Computed values

| Crystal | Method | Optical depth of the first electron [eV] | Correlation energy U [eV] | Binding energy [eV] |
|---|---|---|---|---|
| threefold-coordinated oxygen vacancy adjacent to Si in polar HfO₂ at Δμ(O) = −2 eV | VASP (PBEsol, Makov-Payne) | 2.65 | -0.492 | 1.06 |
| three-coordinated O vacancy next to the Si dopant in ZrO₂ (Δμ(O) = −3 eV) | Our DFT code (r²SCAN, Freysoldt) | 1.75 | -0.0120 | 0.860 |